DFT results

gaseous VCp, name: (cyclopentadienyl)vanadium; ωB97M-V//ωB97X-D3(BJ) (remark: not checked against measurements; a ground state's spin is unsure); adiabatic electron affinity Eea: 0.37 eV; anion VDE: 0.33 eV
gaseous AlF(NH2)2, name: diamidofluoroaluminium; ωB97M-V//ωB97X-D3(BJ) (remark: not checked against measurements; the ion is at best metastable); adiabatic electron affinity Eea: -0.28 eV; anion VDE: 0.60 eV
gaseous WCl4(NCMe), name: (acetonitrile)tetrachlorotungsten; ωB97M-V//ωB97X-D3(BJ) (remark: not checked against measurements); adiabatic electron affinity Eea: 1.91 eV
gaseous HfCl(NH3), name: amminechlorohafnium; CCSD(T)//ωB97X-D3(BJ) (remark: not checked against measurements; a ground state's spin is unsure; more diffuse functions might bind the anion more); adiabatic electron affinity Eea: 0.26 eV; anion VDE: 0.25 eV
gaseous CrO2(NH2)2, name: diamidodioxochromium; B2GP-PLYP-D3(BJ)//ωB97X-D3(BJ) (remark: not checked against measurements; the double hybrid and the other functionals disagree; a structure keeps a stray imaginary mode; spin-contaminated); adiabatic electron affinity Eea: 0.84 eV
gaseous Ru(allyl)2(cod), name: bis(allyl)(1,5-cyclooctadiene)ruthenium; ωB97M-V//ωB97X-D3(BJ) (remark: not checked against measurements; the ion is at best metastable); adiabatic electron affinity (rearranged anion): -0.05 eV; anion VDE (rearranged anion structure): 1.70 eV
gaseous SiH3(Me-amd), name: (N,N'-dimethylacetamidinato)silane; r²SCAN-D4//ωB97X-D3(BJ) (remark: not checked against measurements; the ion is at best metastable; a dipole-bound anion wouldn't show in this basis); adiabatic electron affinity Eea: -0.51 eV
gaseous C2F3I, name: trifluoroiodoethylene; r²SCAN-D4//ωB97X-D3(BJ) (remark: not checked against measurements); adiabatic electron affinity Eea: 1.15 eV; anion VDE: 2.64 eV
gaseous SbFCl, name: chlorofluoroantimony; ωB97M-V//ωB97X-D3(BJ) (remark: not checked against measurements; a ground state's spin is unsure); adiabatic electron affinity Eea: 1.66 eV; anion VDE: 1.78 eV
gaseous InCl3(CO), name: carbonyltrichloroindium; ωB97M-V//ωB97X-D3(BJ) (remark: not checked against measurements; the ion is at best metastable); adiabatic electron affinity Eea: 1.98 eV; anion VDE: 3.09 eV
gaseous BEt2Cl, name: chlorodiethylborane; CCSD(T)//ωB97X-D3(BJ) (remark: not checked against measurements; the ion is at best metastable); adiabatic electron affinity Eea: -0.31 eV; anion VDE: 0.53 eV
gaseous MgCp(NHMe), name: (cyclopentadienyl)(methylamido)magnesium; r²SCAN-D4//ωB97X-D3(BJ) (remark: not checked against measurements; the ion is at best metastable); adiabatic electron affinity Eea: 0.13 eV; anion VDE: 0.70 eV
gaseous Cu(iPr-amd), name: (N,N'-diisopropylacetamidinato)copper; ωB97M-V//ωB97X-D3(BJ) (remark: not checked against measurements); adiabatic electron affinity (rearranged anion): 0.80 eV
gaseous BMe(OSiMe3), name: methyl(trimethylsiloxo)boron; ωB97M-V//ωB97X-D3(BJ) (remark: not checked against measurements); adiabatic electron affinity (rearranged anion): 1.24 eV
gaseous SiH2Me, name: dihydrido(methyl)silicon; ωB97M-V//ωB97X-D3(BJ); adiabatic electron affinity Eea: 1.17 eV
gaseous Ti, name: titanium atom; ωB97M-V//ωB97X-D3(BJ) (remark: not checked against measurements; a ground state's spin is unsure); adiabatic electron affinity Eea: 0.06 eV
gaseous RuCp(allyl)(CO), name: (allyl)(carbonyl)(cyclopentadienyl)ruthenium; PBE0-D3(BJ)//ωB97X-D3(BJ) (remark: not checked against measurements; the ion is at best metastable); adiabatic electron affinity (rearranged anion): -0.11 eV; anion VDE (rearranged anion structure): 1.92 eV
gaseous GeH2(NCO), name: dihydrido(isocyanato)germanium; ωB97M-V//ωB97X-D3(BJ) (remark: not checked against measurements); adiabatic electron affinity Eea: 2.42 eV
gaseous SnH2(SH), name: dihydrido(sulfanyl)tin; ωB97M-V//ωB97X-D3(BJ) (remark: not checked against measurements); adiabatic electron affinity Eea: 2.29 eV
gaseous ZnMe(OAc), name: (acetato)(methyl)zinc; ωB97M-V//ωB97X-D3(BJ) (remark: not checked against measurements; the ion is at best metastable); adiabatic electron affinity Eea: -0.05 eV; anion VDE: 1.03 eV
gaseous CH3CH2CH2CHCHCH2; ωB97M-V//ωB97X-D3(BJ) (remark: not checked against measurements); adiabatic electron affinity Eea: 0.52 eV
gaseous Fe(CO)3, name: tricarbonyliron; ωB97M-V//ωB97X-D3(BJ) (remark: not checked against measurements; unsure, as CCSD(T) disagrees; a ground state's spin is unsure); adiabatic electron affinity Eea: 1.36 eV; anion VDE: 2.00 eV
gaseous BF2Cl, name: chlorodifluoroborane; CCSD(T)//ωB97X-D3(BJ) (remark: not checked against measurements; the ion is at best metastable); adiabatic electron affinity Eea: -0.22 eV; anion VDE: 1.52 eV
gaseous AlMe(OH)2, name: dihydroxo(methyl)aluminium; r²SCAN-D4//ωB97X-D3(BJ) (remark: not checked against measurements; the ion is at best metastable); adiabatic electron affinity Eea: 0.05 eV; anion VDE: 0.79 eV
gaseous SbHPh, name: hydrido(phenyl)antimony; ωB97M-V//ωB97X-D3(BJ) (remark: not checked against measurements); adiabatic electron affinity Eea: 1.42 eV
gaseous Ru(PhEt)(dmbd), name: (2,3-dimethylbutadiene)(ethylbenzene)ruthenium; PBE0-D3(BJ)//ωB97X-D3(BJ) (remark: not checked against measurements; the ion is at best metastable); adiabatic electron affinity Eea: -0.56 eV; anion VDE: 0.27 eV
gaseous ZnEt2(thf), name: diethyl(tetrahydrofuran)zinc; B2GP-PLYP-D3(BJ)//ωB97X-D3(BJ) (remark: not checked against measurements; the ion is at best metastable; a dipole-bound anion wouldn't show in this basis); adiabatic electron affinity EA_ad (anion fragments into a weakly bound complex): -0.56 eV
gaseous ZnEt(NEt2), name: (diethylamido)(ethyl)zinc; PBE0-D3(BJ)//ωB97X-D3(BJ) (remark: not checked against measurements; the ion is at best metastable); adiabatic electron affinity Eea: -0.34 eV; anion VDE: 0.68 eV
gaseous CF3CCF3; ωB97M-V//ωB97X-D3(BJ) (remark: not checked against measurements); adiabatic electron affinity Eea: 3.12 eV
gaseous HfCpMe3, name: (cyclopentadienyl)trimethylhafnium; B2GP-PLYP-D3(BJ)//ωB97X-D3(BJ) (remark: not checked against measurements; the ion is at best metastable); adiabatic electron affinity Eea: -0.31 eV; anion VDE: 0.29 eV
gaseous NiCl(NH3), name: amminechloronickel; ωB97M-V//ωB97X-D3(BJ) (remark: not checked against measurements; a ground state's spin is unsure; spin-contaminated); adiabatic electron affinity Eea: 0.17 eV
gaseous HSCH2CH2SH, name: 1,2-ethanedithiol; r²SCAN-D4//ωB97X-D3(BJ) (remark: not checked against measurements; the ion is at best metastable); adiabatic electron affinity EA_ad (anion fragments into a weakly bound complex): 0.05 eV; vertical photodetachment energy of the anion (loosely associated fragments): 2.93 eV